TASK run on an In vacancy near the interface of Al2O3 on In-terminated InP(001), 0.2 Å into the InP from interface 1, the upper cation-terminated (001) face of InP against Al2O3, at a site bonded to 3 O + 2 P (remark: one site in one model; the defect moves or rebonds away from this site; includes a wider rearrangement of the stack; the same calculation in HSE06 missed its lab check) finished: effective correlation energy U (charge +2) = -1.61 eV, effective correlation energy U (charge +1) = 3.20 eV
TASK run on interstitial H near the interface of Al2O3 on cation-terminated In0.5Ga0.5As(001), 4.3 Å into the In0.5Ga0.5As from interface 1, the upper cation-terminated (001) face of In0.5Ga0.5As against Al2O3, bonded to 1 As at charge +1, bonded to 1 Ga at charge -1 (remark: one site in one model; its depth differs with its charge; the same calculation in HSE06 missed its lab check) finished: effective correlation energy U (charge 0) = -0.87 eV
TASK run on near-interface hydrogen interstitial in a-Al2O3/ML-WSe2, 0.4 Å from interface 2 on the monolayer WSe2 side, q = +1: bonded to 1 O, q = -1: bonded to 1 Al (remark: one site in one model; includes a wider rearrangement of the stack; not converged with the cell's size; its depth differs with its charge; the same calculation in HSE06 missed its lab check) finished: effective correlation energy U (charge 0) = -1.91 eV
r2SCAN run on Nb_Hf near the a-HfO2/a-SiO2 interface, a-HfO2 side, 0.2 Å from interface 2, site with 7 O nearest neighbors (remark: one site in one model; not converged with the cell's size; the same calculation in HSE06 missed its lab check) finished: effective correlation energy U (charge 0) = 0.88 eV, effective correlation energy U (charge -1) = 0.43 eV
HISS run on silicon vacancy close to the Si(111)/SiO2 interface, 1.5 Å into Si from interface 2, 4-fold Si-coordinated site (remark: one site in one model; the defect moves or rebonds away from this site; includes a wider rearrangement of the stack; the carrier is trapped on other atoms nearby; the same calculation in HSE06 missed its lab check) finished: effective correlation energy U (charge 0) = 1.05 eV
TASK run on Ga-site vacancy close to the HfO2/GaN(0001) interface, 3.5 Å into the GaN from interface 1 (Ga-face (0001) GaN against HfO2), site bonded to 4 N (remark: one site in one model; includes a wider rearrangement of the stack; a broken-symmetry spin state; the same calculation in HSE06 missed its lab check) finished: effective correlation energy U (charge 0) = -0.78 eV
HSE06 run on Ga vacancy near the pseudomorphic Al0.5Ga0.5N/GaN(0001) interface, 1.0 Å deep in Al0.5Ga0.5N, from interface 2 (N-polar (000-1) GaN against Al0.5Ga0.5N), 4-fold N coordinated (remark: one site in one model; a broken-symmetry spin state; this method missed its lab check) finished: effective correlation energy U (charge 0) = 0.67 eV
HSE06 run on an O vacancy near the interface of orthorhombic Hf0.5Zr0.5O2(100) on amorphous Al2O3, 5.8 Å into the orthorhombic Hf0.5Zr0.5O2 from interface 2, at a site bonded to 2 Hf + 1 Zr (remark: one site in one model; this method missed its lab check) finished: effective correlation energy U (charge +1) = 0.40 eV
r2SCAN run on interstitial O near the interface of amorphous ZrO2 on amorphous Al2O3, 2.7 Å into the amorphous Al2O3 from interface 1, bonded to 1 Al + 1 O at charge +2, bonded to 2 Al + 1 Zr at charge -2 (remark: one site in one model; the same calculation in HSE06 missed its lab check) finished: effective correlation energy U (charge +1) = -0.30 eV
HSE06 run on interstitial H at the interface between SiO2 and Si0.75Ge0.25(110) strained to the Si lattice, host a-SiO2, depth from interface 1: 1.3 Å, bonded neighbors: 1 O at q = +1, 1 Si at q = -1 (remark: one site in one model; its rebonding leaves an atom further out short of a bond; this method missed its lab check) finished: effective correlation energy U (charge 0) = -0.41 eV
TASK run on Al vacancy near the interface of pseudomorphic Al0.25Ga0.75N on GaN(0001), 3.5 Å deep in Al0.25Ga0.75N, from interface 2 (N-polar (000-1) GaN against Al0.25Ga0.75N), 4-fold N coordinated (remark: one site in one model; the defect moves or rebonds away from this site; a broken-symmetry spin state; the same calculation in HSE06 missed its lab check) finished: effective correlation energy U (charge +2) = -0.92 eV, effective correlation energy U (charge +1) = 0.33 eV
r2SCAN run on C on Si's site near the interface of SiO2 on 4H-SiC(11-20), 0.6 Å into the amorphous SiO2 from interface 2, at a site bonded to 1 C + 3 O (remark: one site in one model; involves a charge that breaks a bond of the interface's own; the same calculation in HSE06 missed its lab check) finished: effective correlation energy U (charge 0) = 1.81 eV
HSE06 run on interstitial oxygen near the interfaces of SiO2 with the two polar faces of GaN, 0.2 Å into the GaN from interface 1, the Ga face, (0001), of GaN against SiO2, bonded to 2 Ga + 1 N at charge +2, bonded to 3 Ga at charge -2 (remark: one site in one model; this method missed its lab check) finished: effective correlation energy U (charge +1) = 0.90 eV, effective correlation energy U (charge 0) = 1.90 eV, effective correlation energy U (charge -1) = -0.32 eV
HSE06 run on near-interface H interstitial in Si3N4/Si(111), 2.4 Å into the Si from interface 2, bonded to 1 Si at charge +1, bonded to 1 Si at charge -1 (remark: one site in one model; this method missed its lab check) finished: effective correlation energy U (charge 0) = -0.73 eV
r2SCAN run on Ga substituting for Si near the Si3N4/Al0.25Ga0.75N interfaces on both polar faces, 5.6 Å inside a-Si3N4, from interface 1, the metal face (0001) of Al0.25Ga0.75N against Si3N4, at a 4-fold N-coordinated site (remark: one site in one model; includes a wider rearrangement of the stack; involves a charge at which the stack's own anions bond to each other; the same calculation in HSE06 missed its lab check) finished: effective correlation energy U (charge 0) = 0.30 eV
r2SCAN run on H interstitial near the interfaces of a Hf0.5Zr0.5O2/SiO2/Si(001) gate stack, 0.7 Å into the amorphous SiO2 from interface 2, the first interface of SiO2 with Hf0.5Zr0.5O2, bonded to 1 O at charge +1, bonded to 1 Hf + 1 Zr at charge -1 (remark: one site in one model; the H stays a proton, with its electrons on the stack's own atoms; its depth differs with its charge; the same calculation in HSE06 missed its lab check) finished: effective correlation energy U (charge 0) = -1.96 eV
TASK run on Si on Al's site near the interface of amorphous Al2O3 on amorphous SiO2, 4.9 Å into the amorphous Al2O3 from interface 2, at a site bonded to 5 O (remark: one site in one model; includes a wider rearrangement of the stack; the same calculation in HSE06 missed its lab check) finished: effective correlation energy U (charge +1) = 5.59 eV
HSE06 (relaxed in HSE06) run on self-trapped holes (a peroxide at charge +2) in amorphous In-Ga oxide (In:Ga = 1:5), arithmetic mean over sites at the VB maximum (remark: a learned potential made the glass; not checked against measurements, and a related check on crystals missed) finished: effective correlation energy U = -0.45 eV
r2SCAN run on silicon interstitial close to the SiO2/Si3N4 interface, 6.6 Å from interface 2 on the amorphous Si3N4 side, 4 N neighbours at q = +4, 1 H, 2 N and 1 Si neighbours at q = -2 (remark: one site in one model; includes a wider rearrangement of the stack; the defect moves or rebonds away from this site; not converged with the cell's size; its depth differs with its charge; the same calculation in HSE06 missed its lab check) finished: effective correlation energy U (charge -1) = -0.37 eV
r2SCAN+rVV10 run on molybdenum vacancy near the interface of amorphous SiO2 on monolayer MoS2, 3.1 Å into monolayer MoS2 from interface 1, site bonded to 6 S (remark: one site in one model; a broken-symmetry spin state; the same calculation in HSE06 missed its lab check) finished: effective correlation energy U (charge +1) = 0.60 eV
HSE06 run on As vacancy near the interface of pseudomorphic In0.5Ga0.5P on GaAs(001), 7.7 Å from the interface 1 plane, in GaAs, coordinated to 4 Ga (remark: one site in one model; this method missed its lab check) finished: effective correlation energy U (charge +2) = -0.32 eV, effective correlation energy U (charge +1) = 0.98 eV, effective correlation energy U (charge 0) = -0.14 eV
r2SCAN run on N vacancy close to the Al0.25Ga0.75N(0001)/Al2O3 interface, 0.9 Å inside Al0.25Ga0.75N from its N-polar (000-1) interface with Al2O3 (interface 2), bonded to 1 Al and 3 Ga (remark: one site in one model; the defect moves or rebonds away from this site; includes a wider rearrangement of the stack; not converged with the cell's size; the same calculation in HSE06 missed its lab check) finished: effective correlation energy U (charge +2) = -0.30 eV
HSE06 run on near-interface oxygen vacancy in a-ZrO2/a-SiO2, 0.6 Å from interface 2 in a-ZrO2, coordinated by 1 Si and 2 Zr (remark: one site in one model; a nearby site is lower; a lower state of another sort isn't counted; includes a wider rearrangement of the stack; not converged with the cell's size; this method missed its lab check) finished: effective correlation energy U (charge 0) = 2.19 eV
HSE06 run on interface-adjacent H interstitial in the Al2SiO5/GaN(0001) heterostructure, N-face (000-1) GaN/Al2SiO5 interface 2, 0.3 Å on the GaN side, bonded to 1 N in charge state +1, to 1 Si in charge state -1 (remark: one site in one model; the H stays a proton, with its electrons on the stack's own atoms; this method missed its lab check) finished: effective correlation energy U (charge 0) = -1.38 eV
r2SCAN run on substitutional Zn on the Si site near the a-SiO2/a-InGaZnO4 interface, model 2, a-SiO2 side, 1.6 Å from interface 2, site with 4 O nearest neighbors (remark: one site in one model; includes a wider rearrangement of the stack; involves a charge at which the stack's own anions bond to each other; not converged with the cell's size; the same calculation in HSE06 missed its lab check) finished: effective correlation energy U (charge 0) = 0.24 eV
TASK run on Zn_Hf near the a-HfO2/a-InGaZn4O7 interface, a-HfO2 side, 2.5 Å from interface 1, site with 7 O nearest neighbors (remark: one site in one model; involves a charge at which the stack's own anions bond to each other; not converged with the cell's size; the same calculation in HSE06 missed its lab check) finished: effective correlation energy U (charge +1) = -0.75 eV
HISS run on near-interface H interstitial in HfO2/Si(001), 0.7 Å into the amorphous HfO2 from interface 1, the upper (001) face of Si against HfO2, bonded to 1 O at charge +1, bonded to 1 Hf + 1 Si at charge -1 (remark: one site in one model; its rebonding leaves an atom further out short of a bond; its depth differs with its charge; the same calculation in HSE06 missed its lab check) finished: effective correlation energy U (charge 0) = -2.65 eV
r2SCAN run on N_O near the a-Al2O3/a-InGaZnO4 interface, 1.8 Å from interface 2 in a-InGaZnO4, coordinated by 2 In and 2 Zn (remark: one site in one model; the same calculation in HSE06 missed its lab check) finished: effective correlation energy U (charge 0) = 0.28 eV
HISS run on C interstitial near the amorphous Al2O3/amorphous InGaZn4O7 interface, 3.5 Å into the amorphous InGaZn4O7 from interface 2, bonded to 3 O at charge +4, bonded to 1 In + 2 O at charge +2 (remark: one site in one model; includes a wider rearrangement of the stack; not converged with the cell's size; the same calculation in HSE06 missed its lab check) finished: effective correlation energy U (charge +3) = -2.63 eV
TASK run on an O vacancy near the interface of SiO2 on Si0.5Ge0.5(001) strained to Si, 0.4 Å into the amorphous SiO2 from interface 1, at a site bonded to 2 Si (remark: one site in one model; the same calculation in HSE06 missed its lab check) finished: effective correlation energy U (charge +1) = -3.30 eV
TASK run on In interstitial near the amorphous HfO2/amorphous In3GaZn2O8 interface, 0.7 Å from interface 1 on the amorphous In3GaZn2O8 side, 5 O neighbours at q = +3, 1 Hf, 3 O and 1 Zn neighbours at q = +1 (remark: one site in one model; the same calculation in HSE06 missed its lab check) finished: effective correlation energy U (charge +2) = -0.76 eV
HSE06+D3(BJ) run on an O vacancy near the interface of amorphous HfO2 on monolayer MoS2, 6.1 Å into the amorphous HfO2 from interface 2, at a site bonded to 3 Hf (remark: one site in one model; not converged with the cell's size; a lower structure may be missing; this method missed its lab check) finished: effective correlation energy U (charge +1) = -0.56 eV